First-principles data

Boltzmann equation in r²SCAN+rVV10, with Zn's mass set to 112.4 gives chalcopyrite ZnSiSb2 (temperature: 300, mass of: Zn, mass: 112.4) a r2SCAN Boltzmann-transport lattice thermal conductivity κ_lat at 300 K, averaged over x, y and z, with the mass of one element artificially changed of 12.27 W m-1 K-1, a maximum directional κL at 300 K from the r2SCAN phonon Boltzmann transport equation with one element's mass modified of 12.55 W m-1 K-1, a lattice thermal conductivity along the least conductive direction at 300 K (BTE, r2SCAN, one element's atomic mass modified) of 11.71 W m-1 K-1, a κL,max/κL,min at 300 K (r²SCAN, BTE, mass of one element modified) of 1.07, an isotopically pure average lattice thermal conductivity at 300 K (r2SCAN, BTE, one element's mass changed) of 12.73 W m-1 K-1 and a r²SCAN BTE mode-averaged phonon linewidth normalized by frequency at 300 K with mass substitution on one element of 0.60 %.